Simulation summary

Calculations on cubic CdSe(110) deposited on InP(110) with r2SCAN+rVV10 with HSE06 band edges yield a valence-band edge of the film above that of the substrate of -0.44 eV.

Calculations on BeTe(110) deposited on CdSiAs<sub>2</sub>(110), coincidence cell 3 with r2SCAN+rVV10 (remark: this method missed its lab check) yield a valence-band edge of the film above that of the substrate of -0.06 eV and a conduction-band edge of the film above that of the substrate of 0.86 eV.

Calculations on Sc<sub>4</sub>C<sub>3</sub>(100) deposited on BaS<sub>3</sub>(001) with r2SCAN+rVV10 with HSE06 band edges yield a valence-band edge of the film above that of the substrate of 2.12 eV and a conduction-band edge of the film above that of the substrate of 0.63 eV.

With r2SCAN+rVV10 with HSE06 band edges, we obtain for P4/nmm LaSF(001) on C2/m Al2O3(100) a valence-band edge of the film above that of the substrate of 0.60 eV and a conduction-band edge of the film above that of the substrate of -3.68 eV.

Calculations on F-43m GaAs(110) on P-4m2 InGaAs2(112) [zincblende (110)], fit 2 with r2SCAN+rVV10 with HSE06 band edges (remark: not checked against measurements) yield a valence-band edge of the film above that of the substrate of -0.10 eV and a conduction-band edge of the film above that of the substrate of 0.64 eV.

With r2SCAN+rVV10 with HSE06 band edges, we obtain for YF<sub>3</sub>(010) deposited on BaPbO<sub>3</sub>(100) a valence-band edge of the film above that of the substrate of -2.90 eV and a conduction-band edge of the film above that of the substrate of 6.89 eV.

Calculations on P-4m2 InGaP2(112) [zincblende (110)] on F-43m BeTe(110) with r2SCAN+rVV10 with dielectric-dependent hybrid r2SCAN band edges (remark: not checked against measurements) yield a valence-band edge of the film above that of the substrate of -0.04 eV and a conduction-band edge of the film above that of the substrate of -0.87 eV.

With r2SCAN+rVV10 with dielectric-dependent hybrid r2SCAN band edges, we obtain for cubic ZnS(110) deposited on SiGe(110), coincidence cell 2 (remark: this method missed its lab check) a valence-band edge of the film above that of the substrate of -2.37 eV and a conduction-band edge of the film above that of the substrate of 0.57 eV.

With r2SCAN+rVV10 with HSE06 band edges, we obtain for ZrSiO<sub>4</sub>(100) deposited on BeS(111)B a valence-band edge of the film above that of the substrate of -3.72 eV and a conduction-band edge of the film above that of the substrate of -1.31 eV.

With r2SCAN+rVV10 with HSE06 band edges, we obtain for P-3m1 HfS2(0001) on Cmcm BaPdS2(110) a valence-band edge of the film above that of the substrate of -1.19 eV and a conduction-band edge of the film above that of the substrate of -0.54 eV.

Calculations on CdCN<sub>2</sub>(01-12) deposited on PrOCl(001) with r2SCAN+rVV10 with HSE06 band edges (remark: 4f levels left out) yield a valence-band edge of the film above that of the substrate of 2.52 eV and a conduction-band edge of the film above that of the substrate of 0.23 eV.

With r2SCAN+rVV10 with HSE06 band edges, we obtain for orthorhombic CaSnO<sub>3</sub>(100) deposited on La<sub>2</sub>Zr<sub>2</sub>O<sub>7</sub>(110) a valence-band edge of the film above that of the substrate of -0.70 eV and a conduction-band edge of the film above that of the substrate of -2.04 eV.

With r2SCAN+rVV10 with HSE06 band edges, we obtain for GaSb(110) deposited on InP(110) a valence-band edge of the film above that of the substrate of 1.08 eV.

With r2SCAN+rVV10 with HSE06 band edges, we obtain for HfS<sub>2</sub>(0001) deposited on BeO(11-20) a valence-band edge of the film above that of the substrate of 1.52 eV and a conduction-band edge of the film above that of the substrate of -6.23 eV.

With r2SCAN+rVV10 with HSE06 band edges, we obtain for I-42d ZnSnAs2(100) on F-43m InAs(100), fit 3 (remark: not checked against measurements) a valence-band edge of the film above that of the substrate of 0.17 eV and a conduction-band edge of the film above that of the substrate of 0.52 eV.

With r2SCAN+rVV10 with HSE06 band edges, we obtain for AlN(10-10) deposited on BeO(10-10) a valence-band edge of the film above that of the substrate of 1.82 eV and a conduction-band edge of the film above that of the substrate of -2.14 eV.

With r2SCAN+rVV10 with HSE06 band edges, we obtain for CuInSe<sub>2</sub>(110) deposited on BiInO<sub>3</sub>(100) a valence-band edge of the film above that of the substrate of 1.75 eV.

With r2SCAN+rVV10 with HSE06 band edges, we obtain for P-62m NaO(10-10) on I-42d AgGaTe2(110) a valence-band edge of the film above that of the substrate of -1.54 eV and a conduction-band edge of the film above that of the substrate of 1.37 eV.

Calculations on ZnV<sub>2</sub>O<sub>6</sub>(10-1) deposited on XeF<sub>2</sub>(110) with r2SCAN+rVV10 with HSE06 band edges yield a valence-band edge of the film above that of the substrate of 0.03 eV and a conduction-band edge of the film above that of the substrate of -0.27 eV.

Calculations on ZnSiAs<sub>2</sub>(100) deposited on cubic ZnS(100), coincidence cell 2 with r2SCAN+rVV10 with HSE06 band edges (remark: not checked against measurements) yield a valence-band edge of the film above that of the substrate of 1.21 eV and a conduction-band edge of the film above that of the substrate of -0.50 eV.

With r2SCAN+rVV10 with HSE06 band edges, we obtain for cubic ZnS(100) deposited on CuCl(100), coincidence cell 2 (remark: not checked against measurements) a valence-band edge of the film above that of the substrate of -1.25 eV and a conduction-band edge of the film above that of the substrate of -0.21 eV.

Calculations on SiC(110) [F-43m] deposited on Te(10-10) with r2SCAN+rVV10 with HSE06 band edges yield a valence-band edge of the film above that of the substrate of -1.67 eV and a conduction-band edge of the film above that of the substrate of 0.14 eV.

Calculations on AlGaN<sub>2</sub>(010) [wurtzite (10-10)] deposited on hexagonal BN(0001) with r2SCAN+rVV10 with HSE06 band edges yield a valence-band edge of the film above that of the substrate of 0.02 eV and a conduction-band edge of the film above that of the substrate of -1.11 eV.

Calculations on PdS(001) deposited on MgO(100) with r2SCAN+rVV10 with HSE06 band edges yield a valence-band edge of the film above that of the substrate of 1.36 eV and a conduction-band edge of the film above that of the substrate of -4.45 eV.